Simulation summary

Calculations on the V_Se–H_i complex in zinc-blende ZnSe (charge +1, atom: Se with 4 Zn at 2.37 to 2.49 Å, 4.0 Å from the defect) with r2SCAN meta-GGA yield a net Bader charge on Se in the ground state of -0.79 e and a shift in the QTAIM atomic charge of Se from its value in the defect-free crystal of 0.01 e.